Simulation summary

InGa2AsSb2 (space group P3m1), -3.6% biaxial strain in the (0001) plane; HSE06 hybrid DFT; N(E) within ~0.2 eV of E_F: 0.039 states/eV per atom
In2SnSTe2 (space group P3m1); GGA-PBEsol; N(E) within ~0.2 eV of E_F: 0.474 states/eV per atom; Hill-averaged shear modulus G_H: 12.24 GPa; Young's modulus (Voigt–Reuss–Hill average): 33.52 GPa; second-order elastic constant C11: 60.75 GPa; second-order elastic constant C12: 31.26 GPa; second-order elastic constant C13: 37.10 GPa
Au3Ag2Sn (space group No. 155), lattice fixed to that of Au3In2Sn; HSEsol+SOC; N(E) within ~0.2 eV of E_F: 0.311 states/eV per atom
BaIrRhP2 (space group No. 119); r2SCAN-L; N(E) within ~0.2 eV of E_F: 0.566 states/eV per atom
NbPt3 (space group Pm-3m), +1% biaxial strain in the (001) plane; GGA-PBEsol; N(E) within ~0.2 eV of E_F: 1.351 states/eV per atom; Fermi-surface average of v_F: 2.374 10⁵ m/s; strain energy: 3.085 meV per atom; direction-averaged in-plane stress σ_ip (positive for tension): 3.143 GPa
Ta2AuAl (space group Cmm2), on the lattice of Ta2AuZn; rev-vdW-DF2; N(E) within ~0.2 eV of E_F: 0.515 states/eV per atom; Fermi-surface average of v_F: 4.016 10⁵ m/s
FeCuZn6 (space group No. 123); GGA-PBEsol (remark: not the ground state); N(E) within ~0.2 eV of E_F: 0.472 states/eV per atom; spin polarization P close to the Fermi level: -41.14 %; Hill-averaged shear modulus G_H: 44.34 GPa; Young's modulus (Voigt–Reuss–Hill average): 118.7 GPa; second-order elastic constant C11: 149.1 GPa; second-order elastic constant C12: 103.3 GPa
Pd5Ga (space group No. 189); HSE06 hybrid DFT (remark: doubtful); N(E) within ~0.2 eV of E_F: 0.455 states/eV per atom
In4BiSb3 (space group No. 107), under an applied pressure of 2 GPa; r2SCAN meta-GGA; N(E) within ~0.2 eV of E_F: 0.260 states/eV per atom
SrRu2GeAs (space group No. 107), biaxially strained by +3% in the (001) plane; HISS; N(E) within ~0.2 eV of E_F: 0.337 states/eV per atom; strain energy: 28.65 meV per atom; direction-averaged in-plane stress σ_ip (positive for tension): 7.831 GPa
LaY2Cu (space group P4mm); r2SCAN+SOC; N(E) within ~0.2 eV of E_F: 1.462 states/eV per atom
Ta3Mn2 (space group No. 166); DFT-LDA; N(E) within ~0.2 eV of E_F: 0.621 states/eV per atom